DFT results

InAlSeS2 [#9] (wavelength: 193, thickness: 2000, diameter: 80, bias: 5, gap: HSE06, bands: semilocal, electron mobility: 200) was studied in AMSET (on r2SCAN's bands) (remark: with an input set by hand), where its μp in the photodiode equals 2.6 cm2/V·s.
Ag2TeO3 [#14] (wavelength: 355, thickness: 2000, diameter: 50, bias: 3, gap: HSE06, bands: semilocal, electron mobility: 40) was studied in AMSET (on r2SCAN's bands) (remark: with an input set by hand), where its μp in the photodiode equals 1.7 cm2/V·s.
Sm2Si2O7 [#14] (wavelength: 193, thickness: 2000, diameter: 50, bias: 3, gap: HSE06, bands: semilocal, electron mobility: 19) was studied in AMSET (on r2SCAN's bands) (remark: with an input set by hand), where its μp in the photodiode equals 1.5 cm2/V·s.
Within AMSET (on r2SCAN's bands), Ca2Al2O5 [Ima2] (wavelength: 193, thickness: 2000, diameter: 80, bias: 5, gap: HSE06, bands: semilocal, electron mobility: 18) (remark: with an input set by hand) is found to have a μp in the photodiode of 14.7 cm2/V·s.